First-principles data

We ran r²SCAN on HSE06 geometries on the F<sub>O</sub>-Sc<sub>Hf</sub> complex in HfZrO<sub>4</sub> (HZO) (space group Pc) (polar orthorhombic phase, Hf and Zr in alternate (001) planes, charge +1, spin 1/2, on the O site with 2 Hf and 1 Zr at a mean 2.11 Å, about C1 symmetry, nucleus: Zr with 7 O at 2.09 to 2.24 Å, 2.16 Å from the atom with the most spin) (remark: a lower, rearranged state exists; the isotropic part lacks core polarization; in a test radical the isotropic part was over 25% off the all-electron value) and found that its axial ⁹¹Zr hyperfine coupling b (A∥ = a + 2b) is 0.51 MHz.
When the Pt<sub>Si</sub>-Sn<sub>Si</sub> complex in diamond cubic silicon (space group Fd-3m) (charge -1, spin 1/2, about C1 symmetry, nucleus: Si with 4 Si at 2.31 to 2.36 Å, 3.88 Å from the atom with the most spin) is calculated with PBEsol on HSE06 geometries (remark: not a gapped ground state in this method; sensitive to the k-mesh; the isotropic part lacks core polarization), the isotropic ²⁹Si hyperfine coupling a is -21.8 MHz and the axial ²⁹Si hyperfine coupling b (A∥ = a + 2b) is -1.02 MHz.
We ran r²SCAN+rVV10 on the reaction Si-N + HCl → Si-Cl + H-N of one molecule with one Si-N bond in amorphous-phase Hf<sub>2</sub>Si<sub>2</sub>O<sub>5</sub>N<sub>2</sub> (with the molecule beside the bond before reaction, for one typical 1.72 Å Si–N bond, attacked Si bonded to 2 O and 2 N, leaving N to 3 Si at 109° and 128° to the bond) (remark: a learned potential made the glass; other bonds change too) and found that its distance from the attacked Si to the leaving N is 1.74 Å, its distance from the attacked Si to the molecule's Cl is 2.89 Å, its distance from the molecule's Cl to the transferred H is 1.30 Å and its distance from the leaving N to the transferred H is 2.38 Å.
We ran DFT (r2SCAN) on an In atom (bonded to 3 O and 1 H; to 4 O without the defect; 1.88 Å from the defect) at an O vacancy holding one H (charge +1; as H on metal; the missing O was bonded to 2 In and 2 Zn; nearest metals Zn at 2.0 Å, In at 2.1 Å, In at 2.4 Å, Zn at 2.5 Å and Zn at 3.5 Å) in amorphous 2:1:3 indium-gallium-zinc oxide (remark: such values missed their lab check, which had only other elements; a learned potential made the glass) and found that its quadrupole coupling C_Q of ¹¹⁵In is 238 MHz and its field-gradient asymmetry η is 0.49.
When the band of the bend of OH bonded to Si (mixed with the Si-O stretch of OH bonded to Si; motion of the slab's own bonds; the lower in wavenumber of 2 such; 2 modes per cell) at the reacting site after the step O-H* + O-Ru(C5H5)* → (O)2Ru* + CpH (earlier: RuCp2 binds at O-H and loses Cp as CpH) on a-SiO<sub>2</sub> with 4.1 surface OH sites per nm² (cell covering 1.5 square nanometres) is calculated with DFT (PBEsol) (remark: not checked against measurements; one small patch, and a learned potential made the glass; the product may have lower forms), the infrared intensity (per cell, field normal to the surface) is 110 km/mol.
We ran PBEsol on HSE06 geometries on an Os<sub>Si</sub> center in 4H-silicon carbide (4H polytype, charge +2, spin 1, on the quasi-cubic site of Si, about C3v symmetry, nucleus: Si with 4 C at 1.87 to 1.94 Å, 3.16 Å from the atom with the most spin, mean of 9 alike) and found that its net spin on the atom (in its Voronoi cell) is 0.027 electrons.
When the aqueous conversion of [Co(C2H3N3)2(H2O)4]³⁺ (octahedral, singlet, ligand bound by 2 ring N, protonated at ring N ×2) to [Co(C2H3N3)(C2H4N3)(OH)(H2O)3]³⁺ (octahedral, quintet, ligand bound by 2 ring N, protonated at ring N ×3) (balanced by liquid water; ligand, in any protonation state: 1,2,4-triazole) is calculated with ωB97M-V/SMD//B3LYP-D4 with no outer waters (remark: not checked against measurements), the standard Gibbs energy change at 25 °C is 69.9 kJ/mol.
We ran hybrid DFT (HSE06) on a Sb<sub>N</sub> center in wurtzite aluminum nitride (charge +3, spin 3/2, about C3v symmetry, nucleus: Al with 4 N at 1.84 to 1.96 Å and 1 Al at 2.55 Å, 4.62 Å from the atom with the most spin, mean of 3 alike) (remark: the ground state is unsure) and found that its quadrupole coupling eQVzz/h of ²⁷Al is -10.4 MHz, its field-gradient asymmetry η is 0.87, its net spin on the atom (in its Voronoi cell) is 0.011 electrons, its net s spin on the atom (in its PAW sphere) is 0.001 electrons, its net p spin on the atom (in its PAW sphere) is 0.005 electrons and its net d spin on the atom (in its PAW sphere) is 0.003 electrons.